Calculated properties

* bare GaN(10-10) surface, ordered monolayer of the alcohol C4H10O (R-OH → RO* + H*, R = butyl, H* on a surface anion): rev-vdW-DF2 (remark: not checked against measurements; a small difference, which magnifies errors) ΔE per added molecule (2.43 → 3.04 molecules/nm², ΔE < 0 favorable) -3.5 eV, ΔE per added molecule (3.04 → 4.06 molecules/nm², ΔE < 0 favorable) -2.3 eV
* bare TiN(100), ordered monolayer of the alcohol C18H38O (R-OH → RO* + ½ H2, R = octadecyl): optB88-vdW on rev-vdW-DF2 geometries (remark: not checked against measurements; a small difference, which magnifies errors) ΔE per added molecule (3.20 → 3.74 molecules/nm², ΔE < 0 favorable) -3.9 eV, ΔE per added molecule (3.74 → 4.48 molecules/nm², ΔE < 0 favorable) -3.6 eV
* bare ZrN(100) surface, ordered monolayer of the amine C12H27N (R-NH2 → RNH2*, R = dodecyl): rev-vdW-DF2 (remark: not checked against measurements; a small difference, which magnifies errors) ΔE per added molecule (3.18 → 3.82 molecules/nm², ΔE < 0 favorable) -1.7 eV, ΔE per added molecule (3.82 → 4.77 molecules/nm², ΔE < 0 favorable) -1.5 eV
* bare Ag(111), ordered monolayer of the carboxylic acid C7H6O2 (R-COOH → RCOO* + ½ H2, R = phenyl): optB88-vdW on rev-vdW-DF2 geometries (remark: not checked against measurements; a small difference, which magnifies errors) ΔE per added molecule (3.47 → 3.97 molecules/nm², ΔE < 0 favorable) -1.6 eV, ΔE per added molecule (3.97 → 4.63 molecules/nm², ΔE < 0 favorable) -1.6 eV
* bare AlN(10-10), ordered monolayer of the alcohol C8H18O (R-OH → RO* + H*, R = octyl, H* on a surface anion): BEEF-vdW on rev-vdW-DF2 geometries (remark: not checked against measurements; a small difference, which magnifies errors) ΔE per added molecule (2.59 → 3.24 molecules/nm², ΔE < 0 favorable) -3.8 eV, ΔE per added molecule (3.24 → 4.32 molecules/nm², ΔE < 0 favorable) -3.1 eV
* bare Ni(111), ordered monolayer of the phosphonic acid C2H7O3P (R-PO(OH)2 → RPO3H* + ½ H2, R = ethyl): optB88-vdW on rev-vdW-DF2 geometries (remark: not checked against measurements; a small difference, which magnifies errors) ΔE per added molecule (3.21 → 3.85 molecules/nm², ΔE < 0 favorable) -1.5 eV, ΔE per added molecule (3.85 → 4.81 molecules/nm², ΔE < 0 favorable) -2.2 eV
* H–Ge(111) (one H on each surface Ge), ordered monolayer of the alkene C20H40 (Ge-H* + R-CH=CH2 → Ge-CH2CH2R*, R = octadecyl): optB88-vdW on rev-vdW-DF2 geometries (remark: not checked against measurements; a small difference, which magnifies errors) ΔE per added molecule (3.61 → 4.81 molecules/nm², ΔE < 0 favorable) -3.7 eV
* bare rutile SnO2(110), ordered monolayer of the carboxylic acid C3H6O2 (R-COOH → RCOO* + H*, R = ethyl, H* on a surface anion): rev-vdW-DF2 (remark: not checked against measurements; sensitive to the slab's thickness; a small difference, which magnifies errors) ΔE per added molecule (2.33 → 3.11 molecules/nm², ΔE < 0 favorable) -1.9 eV
* bare rutile GeO2(110), ordered monolayer of the phosphonic acid C12H27O3P (R-PO(OH)2 → RPO3H* + H*, R = dodecyl, H* on a surface anion): rev-vdW-DF2 (remark: not checked against measurements; sensitive to the slab's thickness; a small difference, which magnifies errors) ΔE per added molecule (2.80 → 3.74 molecules/nm², ΔE < 0 favorable) -2.4 eV
* clean platinum (111) surface, ordered monolayer of the phosphonic acid C18H39O3P (R-PO(OH)2 → RPO3H* + ½ H2, R = octadecyl): rev-vdW-DF2 (remark: not checked against measurements; a small difference, which magnifies errors) ΔE per added molecule (3.75 → 4.28 molecules/nm², ΔE < 0 favorable) -1.6 eV
* α-quartz SiO2(0001) with a surface concentration of geminal silanols of 9.7 × 10¹⁴ cm⁻², ordered monolayer of the aminosilane C11H19NSi (O-H* + R-SiMe2(NMe2) → O-SiMe2R* + HNMe2, R = benzyl): rev-vdW-DF2 (remark: not checked against measurements; a small difference, which magnifies errors) ΔE per added molecule (1.95 → 2.44 molecules/nm², ΔE < 0 favorable) -1.0 eV, ΔE per added molecule (2.44 → 3.25 molecules/nm², ΔE < 0 favorable) 1.0 eV
* clean ruthenium (10-10) surface, ordered monolayer of the phosphonic acid C12H27O3P (R-PO(OH)2 → RPO3H* + ½ H2, R = dodecyl): r²SCAN+rVV10 on rev-vdW-DF2 geometries (remark: not checked against measurements; a small difference, which magnifies errors) ΔE per added molecule (3.49 → 4.36 molecules/nm², ΔE < 0 favorable) -3.8 eV
* clean copper (100) surface, ordered monolayer of the sulfonic acid C4H10O3S (R-SO3H → RSO3* + ½ H2, R = butyl): rev-vdW-DF2 (remark: not checked against measurements; a small difference, which magnifies errors) ΔE per added molecule (3.94 → 4.51 molecules/nm², ΔE < 0 favorable) -1.7 eV, ΔE per added molecule (4.51 → 5.26 molecules/nm², ΔE < 0 favorable) -0.7 eV
* bare Co(0001), ordered monolayer of the carboxylic acid C11H5F17O2 (R-COOH → RCOO* + ½ H2, R = 1H,1H,2H,2H-perfluorodecyl): optB88-vdW on rev-vdW-DF2 geometries (remark: not checked against measurements; a small difference, which magnifies errors) ΔE per added molecule (2.72 → 3.17 molecules/nm², ΔE < 0 favorable) -3.1 eV, ΔE per added molecule (3.17 → 3.81 molecules/nm², ΔE < 0 favorable) -2.5 eV
* bare NiAl(110) surface, ordered monolayer of the thiol C11H25NS (R-SH → RS* + ½ H2, R = 11-aminoundecyl): r²SCAN+rVV10 on rev-vdW-DF2 geometries (remark: not checked against measurements; a small difference, which magnifies errors) ΔE per added molecule (3.46 → 4.33 molecules/nm², ΔE < 0 favorable) -2.2 eV
* clean aluminum (111) surface, ordered monolayer of the thiol C12H23F3S (R-SH → RS* + ½ H2, R = 12,12,12-trifluorododecyl): optB88-vdW on rev-vdW-DF2 geometries (remark: not checked against measurements; a thicker slab binds a little more weakly; a small difference, which magnifies errors) ΔE per added molecule (3.63 → 4.15 molecules/nm², ΔE < 0 favorable) -2.2 eV, ΔE per added molecule (4.15 → 4.84 molecules/nm², ΔE < 0 favorable) -2.1 eV
* 4H-SiC(0001), with one OH on each top Si atom, ordered monolayer of the aminosilane C15H35NSi (O-H* + R-SiMe2(NMe2) → O-SiMe2R* + HNMe2, R = undecyl): BEEF-vdW on rev-vdW-DF2 geometries (remark: not checked against measurements; on the hexagonally stacked one of this polytype's two terraces; a small difference, which magnifies errors; at one density or more, the reference surface relaxed to a lower form) ΔE per added molecule (2.44 → 3.05 molecules/nm², ΔE < 0 favorable) -0.8 eV
* bare CoSi2(111), ending in a Si-Co-Si trilayer, ordered monolayer of the phosphonic acid C12H27O3P (R-PO(OH)2 → RPO3H* + ½ H2, R = dodecyl): BEEF-vdW on rev-vdW-DF2 geometries (remark: not checked against measurements; a small difference, which magnifies errors; at one density or more, a proton has passed between the heads, so the equation gives their average form; at one density or more, includes a rearrangement of the surface) ΔE per added molecule (3.28 → 4.10 molecules/nm², ΔE < 0 favorable) -2.5 eV
* uncoated hexagonal La2O3 (0001), ordered monolayer of the alcohol C8H18O (R-OH → RO* + H*, R = octyl, H* on a surface anion): rev-vdW-DF2 (remark: not checked against measurements; a small difference, which magnifies errors; at one density or more, includes a rearrangement of the surface) ΔE per added molecule (2.99 → 3.74 molecules/nm², ΔE < 0 favorable) -2.1 eV, ΔE per added molecule (3.74 → 4.99 molecules/nm², ΔE < 0 favorable) -1.3 eV
* clean iridium (111) surface, ordered monolayer of the sulfonic acid C8H18O3S (R-SO3H → RSO3* + ½ H2, R = octyl): BEEF-vdW on rev-vdW-DF2 geometries (remark: not checked against measurements; a thicker slab probably binds a little more strongly; a small difference, which magnifies errors) ΔE per added molecule (3.93 → 4.49 molecules/nm², ΔE < 0 favorable) -0.7 eV, ΔE per added molecule (4.49 → 5.24 molecules/nm², ΔE < 0 favorable) 1.4 eV
* bare RuO2(110) surface, ordered monolayer of the phosphonic acid C6H7O3P (R-PO(OH)2 → RPO3H* + H*, R = phenyl, H* on a surface anion): optB88-vdW on rev-vdW-DF2 geometries (remark: not checked against measurements; r2SCAN+rVV10's magnetism here may be an artefact; a small difference, which magnifies errors; at one density or more, without spin, though the layer may be magnetic) ΔE per added molecule (2.55 → 3.40 molecules/nm², ΔE < 0 favorable) -2.3 eV
* bare rutile TiO2(110), ordered monolayer of the thiol C11H25NS (R-SH → RS* + H*, R = 11-aminoundecyl, H* on a surface anion): rev-vdW-DF2 (remark: not checked against measurements; sensitive to the slab's thickness; a small difference, which magnifies errors; at one density or more, protons moved, so the layer isn't quite the equation's product) ΔE per added molecule (2.61 → 3.49 molecules/nm², ΔE < 0 favorable) -1.6 eV
* bare MgO(100), ordered monolayer of the phosphonic acid C10H6F17O3P (R-PO(OH)2 → RPO3H* + H*, R = 1H,1H,2H,2H-perfluorodecyl, H* on a surface anion): BEEF-vdW on rev-vdW-DF2 geometries (remark: not checked against measurements; a small difference, which magnifies errors) ΔE per added molecule (2.84 → 3.25 molecules/nm², ΔE < 0 favorable) -4.0 eV
* bare RuAl(110) surface, ordered monolayer of the phosphonic acid C12H24F3O3P (R-PO(OH)2 → RPO3H* + ½ H2, R = 12,12,12-trifluorododecyl): rev-vdW-DF2 (remark: not checked against measurements; r2SCAN+rVV10's magnetism here may be an artefact; a small difference, which magnifies errors) ΔE per added molecule (3.19 → 3.99 molecules/nm², ΔE < 0 favorable) -2.3 eV
* bare wurtzite ZnO(10-10), ordered monolayer of the carboxylic acid C5H10O2 (R-COOH → RCOO* + H*, R = butyl, H* on a surface anion): rev-vdW-DF2 (remark: not checked against measurements; a small difference, which magnifies errors) ΔE per added molecule (2.98 → 3.98 molecules/nm², ΔE < 0 favorable) -1.6 eV, ΔE per added molecule (3.98 → 4.47 molecules/nm², ΔE < 0 favorable) -1.1 eV
* clean molybdenum (110) surface, ordered monolayer of the carboxylic acid C19H38O2 (R-COOH → RCOO* + ½ H2, R = octadecyl): r²SCAN+rVV10 on rev-vdW-DF2 geometries (remark: not checked against measurements; a small difference, which magnifies errors; at one density or more, a carboxylate has bent over, and binds through its carbon too) ΔE per added molecule (4.09 → 4.77 molecules/nm², ΔE < 0 favorable) -3.9 eV
* clean palladium (111) surface, ordered monolayer of the carboxylic acid C5H10O2 (R-COOH → RCOO* + ½ H2, R = butyl): optB88-vdW on rev-vdW-DF2 geometries (remark: not checked against measurements; r2SCAN+rVV10's magnetism here may be an artefact; a small difference, which magnifies errors) ΔE per added molecule (3.81 → 4.36 molecules/nm², ΔE < 0 favorable) -1.0 eV, ΔE per added molecule (4.36 → 5.09 molecules/nm², ΔE < 0 favorable) -0.2 eV
* uncovered β-Ga2O3 (010) surface, ordered monolayer of the carboxylic acid C13H26O2 (R-COOH → RCOO* + H*, R = dodecyl, H* on a surface anion): rev-vdW-DF2 (remark: not checked against measurements; the uncoated surface has a lower, rebuilt form; a small difference, which magnifies errors) ΔE per added molecule (1.46 → 2.91 molecules/nm², ΔE < 0 favorable) -2.8 eV, ΔE per added molecule (2.91 → 4.37 molecules/nm², ΔE < 0 favorable) -3.1 eV
* Ta-terminated (0001) face of θ-TaN, ordered monolayer of the thiol C18H38S (R-SH → RS* + ½ H2, R = octadecyl): r²SCAN+rVV10 on rev-vdW-DF2 geometries (remark: not checked against measurements; the uncoated surface has a lower, rebuilt form; a small difference, which magnifies errors) ΔE per added molecule (3.84 → 4.48 molecules/nm², ΔE < 0 favorable) -4.6 eV, ΔE per added molecule (4.48 → 5.38 molecules/nm², ΔE < 0 favorable) -2.8 eV
* monoclinic HfO2(001) hydroxylated to 7.6 bridging OH nm⁻², ordered monolayer of the silanetriol C10H7F17O3Si (O-H* + R-Si(OH)3 → O-Si(OH)2R* + H2O, R = 1H,1H,2H,2H-perfluorodecyl): r²SCAN+rVV10 on rev-vdW-DF2 geometries (remark: not checked against measurements; the silanes aren't cross-linked; a small difference, which magnifies errors) ΔE per added molecule (2.53 → 3.79 molecules/nm², ΔE < 0 favorable) -2.6 eV
* bare tetragonal SrTiO3(001), TiO2-ended, ordered monolayer of the carboxylic acid C9H18O2 (R-COOH → RCOO* + H*, R = octyl, H* on a surface anion): rev-vdW-DF2 (remark: not checked against measurements; a small difference, which magnifies errors) ΔE per added molecule (3.30 → 4.95 molecules/nm², ΔE < 0 favorable) -1.5 eV
* fully H-terminated diamond (111), i.e. one H atop each top-layer C, ordered monolayer of the alkyne C20H38 (C-H* + R-C≡CH → C-CH=CHR*, R = octadecyl): rev-vdW-DF2 (remark: not checked against measurements; a small difference, which magnifies errors) ΔE per added molecule (3.65 → 4.56 molecules/nm², ΔE < 0 favorable) -2.8 eV, ΔE per added molecule (4.56 → 5.21 molecules/nm², ΔE < 0 favorable) -3.0 eV